With r²SCAN+rVV10, we obtain for TaWSe3Te (Imm2) an electronic DOS in a window of about ±0.4 eV centered on the Fermi energy of 0.427 states/eV per atom.
Calculations on phosphorus incorporated on the tellurium sublattice (P_Te) in a sheet of InGeTe3 (doped with 16.7% phosphorus) with TM (remark: doubtful) yield an E_vac − EF of 5.3 eV.
Calculations on a (100)-oriented Y2ZrSb3 surface (I4/mmm, #139) (thickness t = 8.5 Å) with DFT-PBEsol yield an E_vac − EF of 3.9 eV.
Calculations on lithium incorporated on the indium sublattice (Li_In) in wurtzite InAs (P63mc, #186) (substituted fraction x = 1/18) with vdW-DF2 (remark: doubtful: it includes the strain energy of another functional's geometry) yield a substitution energy of 0.2 eV.
With r²SCAN+rVV10, we obtain for a neutral vacancy on the selenium sublattice (V_Se) (site 2 of 6) in NbWSe3Te (P3m1, #156) (48-atom supercell) (remark: doubtful: the cells may differ in a second way, such as a distortion that only some of them made, so their differences needn't come from the stated change) an electronic DOS in a window of about ±0.4 eV centered on the Fermi energy of 0.498 states/eV per atom.
Calculations on rhenium incorporated on the titanium sublattice (Re_Ti) in L21 TiCu2Al (substituted fraction x = 1/8) with PET-OMAD-S (machine-learned potential) yield a substitution energy of 2.5 eV.
Calculations on S substituting for O in BaRhSbO6 (P312) (16.7% S) with optB88-vdW yield a M_tot per cell of 2 μB and a maximum local spin moment of 0.863 μB.
With LAK, we obtain for a (010)-oriented TeO2 surface (Ima2, #46) (thickness t = 13.1 Å) a CBM depth below vacuum of 3.9 eV.
With BEEF-vdW, we obtain for Cu3Si (P63/mmc) (remark: doubtful: it includes the strain energy of another functional's geometry) a heat of formation of 0.0 eV/atom. As measured, Cu3Si (phase not stated) has a formation enthalpy of -13.6 kJ/mol, or -0.0352 eV/atom.
Calculations on a neutral Zn-on-Be antisite (site 1 of 2) in Be2HgZnS4 (Cm) (32-atom cell) with DFT-HSE06 yield an average outward movement of the atoms coordinating the defect site of 0.178 Å and a maximum host-atom displacement Δr_max of 0.181 Å.
With AM05, we obtain for aluminum incorporated on the indium sublattice (Al_In) (4-fold site) in ScIn2S4 (Imma, #74) (substituted fraction x = 1/8) an electronic DOS in a window of about ±0.4 eV centered on the Fermi energy of 0.327 states/eV per atom.
With PET-MAD-S 1.6 (machine-learned potential), we obtain for a neutral Rb-on-Ag antisite in FrRb2Ag3Sb2 (R-3m) (32-atom cell, from the pure elements) an E_f of 0.6 eV.
Calculations on a (100)-oriented AuAg8 surface (I4/mmm, #139) (thickness t = 17.2 Å) with PET-OMAD-S (machine-learned potential) yield a surface energy σ of 1.2 J/m2.
Calculations on Y3LuSc4In2N10 (C2) with DFT-HSE06 yield a volume of 13 Å3/atom.
With DFT-r2SCAN, we obtain for Cd4FeOSe4 (I-4, #82) a volume of 25 Å3/atom.
Calculations on Zr substituting for Sr (next to 7 Zn) in Sr4MgZn3 (Pmm2) (1 in 16) with DFT-HSE06 yield an electronic DOS in a window of about ±0.4 eV centered on the Fermi energy of 0.742 states/eV per atom.
Calculations on germanium incorporated on the nitrogen sublattice (Ge_N) in CdCN2 (R-3m, #166) (doped with 6.25% germanium) with DFT-HSE06 yield a M_tot per cell of 1 μB and a maximum local spin moment of 0.263 μB.
Calculations on a neutral S vacancy (next to 1 Cu and 3 Mn) in CuMn5S8 (F-43m) (28-atom cell, from the pure elements) with DFT-PBEsol yield an E_f of 2.5 eV.
With r²SCAN+SOC, we obtain for the (001) surface of Ti3Ta2C4 (C2/m) (6.5 Å film) an E_vac − EF of 3.8 eV.
Calculations on gallium incorporated on the niobium sublattice (Ga_Nb) in Nb3S4 (P63/m, #176) (substituted fraction x = 1/12) with GFN1-xTB (tight binding) yield an electronic DOS in a window of about ±0.4 eV centered on the Fermi energy of 0.894 states/eV per atom.
Calculations on a neutral vacancy on the silver sublattice (V_Ag) in AgCu4In (F-43m, #216) (24-atom supercell) with DFT-PBEsol yield an electronic DOS in a window of about ±0.4 eV centered on the Fermi energy of 0.358 states/eV per atom.
Calculations on a (10-10)-oriented Y2ZrRh3 surface (P-3m1, #164) (thickness t = 4.1 Å) with DFT-PBEsol yield an electronic DOS in a window of about ±0.2 eV centered on the Fermi energy of 1.014 states/eV per atom.
Calculations on bismuth incorporated on the magnesium sublattice (Bi_Mg) (site 1 of 3) in Mg3CdZn2S6 (Cm, #8) (substituted fraction x = 1/9) with DFT-HSE06 (remark: doubtful: it includes the strain energy of another functional's geometry) yield a substitution energy of 4.3 eV.
Calculations on sulfur incorporated on the oxygen sublattice (S_O) (2-fold site) in BaVO3Cl (Pnma, #62) (substituted fraction x = 1/24) with DFT-HSE06 yield an a-axis length of 10.57 Å, a b-axis length of 5.249 Å, a c-axis length of 7.610 Å, an average nearest-neighbor distance at the doped site of 2.037 Å and a per-atom volume change ΔV/V0 of 2.283 %.
With DFT-r2SCAN, we obtain for the (010) surface of CaMnF6 (C2/m) (8.6 Å film) a computed band gap Eg of 1.7 eV.
With DFT-r2SCAN, we obtain for LuAuIn (P31m) an a-axis length of 7.675 Å and a c-axis length of 3.844 Å.
With DFT-r2SCAN, we obtain for a (11-20) film of BaNiF6 (about 11 Å thick, with Br for the outermost F) an electronic DOS in a window of about ±0.2 eV centered on the Fermi energy of 0.332 states/eV per atom, a spin polarization around the Fermi energy of -27.51 % and a maximum local spin moment of 1.803 μB.
Calculations on BaHfS3 (R-3c, #167) with HSEsol yield a computed Eg^dir of 1.878 eV.
Calculations on Y substituting for Hf in Hf2TiSe4Te2 (C2/m) (1 in 6) with SevenNet-l3i5 (machine-learned potential) (remark: doubtful: it includes the strain energy of another functional's geometry) yield a substitution energy of -0.6 eV.
Calculations on a (010)-oriented SnTiO3 surface (P21/m, #11) (thickness t = 3.7 Å) with MS1 yield a computed Eg^dir of 3.211 eV.
Calculations on Pb substituting for Ag in AgCuAsO4 (I-4) (1 in 4) with DFT-r2SCAN yield a M_tot per cell of 3 μB and a maximum local spin moment of 0.560 μB.
Calculations on antimony incorporated on the selenium sublattice (Sb_Se) (site 1 of 9) in Hf3Zr2SSe9 (P3m1, #156) (substituted fraction x = 1/36) with r²SCAN+D3(BJ) yield an a-axis length of 3.752 Å, a c-axis length of 30.99 Å, an average distance from the dopant site to its 3 nearest neighbors of 2.937 Å and a per-atom volume change ΔV/V0 of 0.418 %.